compound; space group; case; theory; result
BaAgSi(112̄0) surface; P6₃/mmc; t_film = 10.9 Å; r2SCAN meta-GGA; "mean distance to the closest neighbouring atom 2.792 Å; film thickness measured between the outermost atomic centers 8.912 Å; shortest nearest-neighbor distance 2.463 Å"
MgAg₂In(110) surface; Fm3̄m; t_film = 9.4 Å; DFT (PBEsol); work function Φ 4.24 eV
FeAu₄; -; (101)-oriented slab, parent-cubic {551} orientation, with a thickness of about 8 Å; DFT-LDA; "density of states within about 0.2 eV of the Fermi energy 0.653 states/eV per atom; spin polarization near the Fermi level -47.33 %; largest local magnetic moment (spin contribution) 2.999 μ_B"
MgAs₂O₆; P3̄1m; -; DFT (PBEsol); effective mass of electrons 0.35 m₀
Tl2LiAgIBrCl2; Pmm2; -; MACE-MPA-0 (machine-learned potential); heat of formation -1.02 eV/atom
MgPtAs; F-43m; (110) surface, 10.7 Å film; HSE06 hybrid DFT; work function Φ 4.35 eV
Co₂Ni₂InSnSb₂; Pmm2; -; vdW-DF-cx; volume 17.0 Å³ per atom
CaLa₂P(112̄0) surface; R3̄m; t_film = 6.0 Å; HISS+SOC; calculated bandgap energy 0.00 eV